Simulation summary

VMo2C2(11-20) slab in R-3m, 5.9 Å thick film | LDA (remark: doubtful: it includes the strain energy of another functional's geometry) | E_surf: 3.54 J/m2
RuGa2(001) slab in Fddd, 6.5 Å thick film | MACE-MPA-0 (machine-learned potential) | E_surf: 1.30 J/m2
Ag5Se in P-62m, (10-10) surface, 4.4 Å film | PET-OMat-S (machine-learned potential) | E_surf: 0.81 J/m2
Ti2CoIn(100) slab in C2/m, 12.3 Å thick film | BEEF-vdW (remark: doubtful: it includes the strain energy of another functional's geometry) | E_surf: 1.72 J/m2
RuIn3(100) slab in Pnma, 7.3 Å thick film | r²SCAN | E_surf: 1.25 J/m2
Nb8In(100) slab in I4/mmm, 9.8 Å thick film | PBEsol | E_surf: 2.72 J/m2
Y4Ru2Ag(10-11) slab in R-3m, 8.2 Å thick film | PET-OMat-S (machine-learned potential) | E_surf: 0.84 J/m2
MnGe2(100) slab in I4/mcm, 11.7 Å thick film | HSE06 (remark: doubtful: it includes the strain energy of another functional's geometry) | E_surf: 0.76 J/m2
Sc5CN4(100) slab in I4/m, 10.7 Å thick film | optB88-vdW (remark: doubtful: it includes the strain energy of another functional's geometry) | E_surf: 2.02 J/m2
CsO in Cmce, (110) surface, 13.3 Å film | r²SCAN | E_surf: 0.25 J/m2
thortveitite-type Sc2Ge2O7(110) slab, 10.3 Å thick film | PBEsol | E_surf: 0.90 J/m2
CuTeSe(110) slab in P213, 8.9 Å thick film | HSEsol (remark: doubtful: it includes the strain energy of another functional's geometry) | E_surf: 0.33 J/m2
LaRh2Zn5 in Immm, (010) surface, 11.2 Å film | HSE06 (remark: doubtful: it includes the strain energy of another functional's geometry) | E_surf: 1.02 J/m2
Zr4NiAg in P4/mcc, (101) surface, 6.2 Å film | r²SCAN | E_surf: 1.65 J/m2
CaPtP in P-6m2, (11-20) surface, 10.0 Å film | PBEsol | E_surf: 1.30 J/m2
alpha-PbO2(010) slab in Pbcn, 14.8 Å thick film | PBEsol | E_surf: 0.98 J/m2
Sr2Ir2Si(010) slab in C2/c, 9.2 Å thick film | PBEsol | E_surf: 1.21 J/m2
TlCuBiCl6(100) slab in C2, 13.8 Å thick film | PBEsol | E_surf: 0.16 J/m2
Nb2Te3(100) slab in C2/m, 12.4 Å thick film | PET-OMAD-S (machine-learned potential) | E_surf: 0.15 J/m2
Sr2TiO3F2(100) slab in P4/nmm, 3.8 Å thick film | HSE06 | E_surf: 0.49 J/m2
Cs2Ga3(101) slab in I4/mmm, 11.6 Å thick film | WC (remark: doubtful: it includes the strain energy of another functional's geometry) | E_surf: 0.16 J/m2
Ba2MgAu6Al(10-10) slab in R-3m, 7.9 Å thick film | r²SCAN | E_surf: 0.72 J/m2
Cs5AuAs2(11-20) slab in R-3m, 6.1 Å thick film | PET-OMat-S (machine-learned potential) | E_surf: 0.09 J/m2
BPSe4(100) slab in I-4, 11.2 Å thick film | r²SCAN | E_surf: 0.32 J/m2